Within PBEsol+DMFT, the (100) face of LiO$_6$RuSr$_2$ [#87] (film 10.9 angstroms in thickness) is found to have a largest screened d-shell local moment in the paramagnetic phase of 1.342 Bohr magnetons and a largest instantaneous d-electron local moment of 2.017 Bohr magnetons.
O substituting for C in AlC$_2$Ti$_3$ [#194] (1/16 substitution) was studied in r2SCAN meta-GGA, where its electronic DOS in a window of about ±0.4 eV centered on the Fermi energy equals 0.313 states/eV per atom.
A neutral missing In atom (site 3 of 3) in GaIn$_3$S$_4$Te$_2$ [#8] (pure-element reservoirs, 30-atom supercell) was studied in PET-MAD-S 1.6 (machine-learned potential), where its energy of formation equals 2.67 eV.
The (11$\bar{2}$0) face of AsB$_2$Nb$_4$Sn [#187] (film 6.6 angstroms in thickness) was studied in DFT (PBEsol), where its computed band gap equals 0.00 eV.
A neutral missing Se atom in AlLi$_2$Se$_4$Tl [#82] (pure-element reservoirs, 32-atom supercell) was studied in HSE06 hybrid DFT (remark: doubtful: it includes the strain energy of another functional's geometry), where its energy of formation equals 2.06 eV.
A neutral Fe-on-Al antisite in Y2Fe3Al [R-3m] (24-atom cell) was studied in r2SCAN meta-GGA, where its electronic DOS in a window of about ±0.4 eV centered on the Fermi energy equals 0.990 states/eV per atom, its spin polarization near E$_F$ equals -45.52 % and its maximum atom-resolved spin moment equals 2.635 Bohr magnetons.
Within DFT (PBEsol), IrPTe [#14] (remark: without LO-TO splitting) is found to have a highest-frequency Γ mode without LO–TO splitting of 434 cm⁻¹.
Within DFT (PBEsol), a neutral missing Ga atom (12-fold site) in AgAl$_3$Ga$_4$ [#2] (supercell of 32 atoms) is found to have an electronic DOS in a window of about ±0.4 eV centered on the Fermi energy of 0.401 states/eV per atom.
A neutral Sc-on-Pd antisite (10-fold site) in ScPd5Sb [P4/mmm] (28-atom cell) was studied in MN15-L, where its electronic DOS in a window of about ±0.4 eV centered on the Fermi energy equals 0.273 states/eV per atom.
Within PBEsol+D3, MgSe$_2$TeZn$_2$ [#36] is found to have a computed band gap of 1.01 eV.
Vanadium substituting for Nb in Au$_2$Nb [#191] (1/9 substitution) was studied in r2SCAN meta-GGA (remark: doubtful), where its total magnetization of the cell equals 1.506 Bohr magnetons.
A neutral Al-on-Pd antisite in AlFeHfPd [#119] (supercell of 32 atoms) was studied in PBEsol+DMFT, where its largest screened d-shell local moment in the paramagnetic phase equals 0.853 Bohr magnetons and its largest instantaneous d-electron local moment equals 1.850 Bohr magnetons.
Neutral interstitial O in In$_2$PtY$_6$ [#189] (pure-element reservoirs, 27-atom supercell) was studied in DFT-LDA (remark: doubtful: it includes the strain energy of another functional's geometry), where its energy of formation equals -6.60 eV.
The (001) face of AgF$_4$Mg [#14] (film 8.1 angstroms in thickness) was studied in r2SCAN meta-GGA, where its computed band gap equals 0.00 eV.
Within rMS-RPBEl, FeIn$_4$N$_4$Ti$_7$ [#187] (far configuration) is found to have an electronic DOS in a window of about ±0.4 eV centered on the Fermi energy of 0.479 states/eV per atom, a spin polarization near E$_F$ of -11.32 %, a total magnetization of the cell of 5.386 Bohr magnetons and a maximum atom-resolved spin moment of 2.609 Bohr magnetons.
A neutral Mo interstitial in ZrMoN2 [P-6m2] (32-atom cell) was studied in DFT (PBEsol), where its electronic DOS in a window of about ±0.4 eV centered on the Fermi energy equals 0.465 states/eV per atom.
The (001) face of MgO$_5$Si$_2$ [#63] (film 19.2 angstroms in thickness) was studied in rigid-ion Morse (force field), where its E$_{surf}$ equals 1.08 J m⁻².
Within vdW-DF-cx, Cd substituting for W in hexagonal CW (1/18 substitution) is found to have an electronic DOS in a window of about ±0.4 eV centered on the Fermi energy of 0.234 states/eV per atom.
Within DFT (PBEsol), the (11-20) surface of ZrNi2Sn [P63/mmc] (10.6 Å film) is found to have an electronic DOS in a window of about ±0.2 eV centered on the Fermi energy of 0.744 states/eV per atom.
Within DFT (PBEsol), AgMgPdZr [#216] (remark: without LO-TO splitting) is found to have a highest-frequency Γ mode without LO–TO splitting of 251 cm⁻¹.
A neutral missing Ru atom in FeNbRu$_2$ [#225] (pure-element reservoirs, 32-atom supercell) was studied in DFT-LDA (remark: doubtful: it includes the strain energy of another functional's geometry), where its energy of formation equals 2.19 eV.
The (110) face of Au$_5$Cu$_3$ [#123] (film 8.0 angstroms in thickness) was studied in r2SCAN meta-GGA, where its E$_{surf}$ equals 1.25 J m⁻².
A neutral Ti vacancy (11-fold site) in Ti2Si [P31m] (27-atom cell) was studied in r2SCAN meta-GGA, where its average nearest-neighbor outward relaxation at the defect site equals -0.023 Å and its maximum atomic displacement in the host lattice equals 0.178 Å.
A neutral missing Ba atom in BaO$_{11}$Ti$_5$ [#14] (supercell of 68 atoms) was studied in DFT (PBEsol), where its maximum atom-resolved spin moment equals 0.347 Bohr magnetons.
The (10$\bar{1}$1) face of CaHfO$_3$ [#148] (film 9.1 angstroms in thickness) was studied in SevenNet-l3i5+D3(BJ) (machine-learned potential), where its E$_{surf}$ equals 1.54 J m⁻².
Cl substituting for O (site 4 of 6) in Ca2LaRuO6 [Pc] (1 in 24) was studied in HSE06 hybrid DFT (remark: not the ground state; doubtful), where its computed largest spacing between adjacent energy levels near the Fermi level equals 1.215 eV.
Mn2Bi3 [R-3c] was studied in r2SCAN meta-GGA, where its net magnetization equals 1.42 Bohr magnetons per atom.
Within r2SCAN meta-GGA, the neutral Te self-interstitial in K$_2$O$_6$SnTe [#146] (pure-element reservoirs, 30-atom supercell) is found to have an energy of formation of 4.17 eV.
Within r2SCAN meta-GGA, Al$_3$Co$_2$Cu [#123] (remark: doubtful: the cells may be in different spin or electronic states, so their differences needn't come from the stated change) is found to have an electronic DOS in a window of about ±0.2 eV centered on the Fermi energy of 0.363 states/eV per atom.
Ca$_6$Cu$_2$NiRh [#6] was studied in DFT (PBEsol), where its electronic DOS in a window of about ±0.4 eV centered on the Fermi energy equals 0.484 states/eV per atom and its alloy formation enthalpy from the P21/m parent compounds Ca$_3$RhCu and Ca$_3$NiCu equals 1.691 meV per atom.
Al$_6$Ta$_2$W$_3$ [#38] was studied in vdW-DF-cx, where its electronic DOS in a window of about ±0.4 eV centered on the Fermi energy equals 0.474 states/eV per atom.
Ge substituting for Si (site 3 of 3) in Ca$_2$Pt$_3$RhSi$_4$ [#21] (1/12 substitution) was studied in r2SCAN meta-GGA, where its cell parameter a equals 5.808 Å, its lattice constant b equals 5.814 Å, its lattice parameter c equals 10.16 Å, its average of the 5 shortest interatomic distances from the doping site equals 2.516 Å and its change in average atomic volume equals 0.661 %.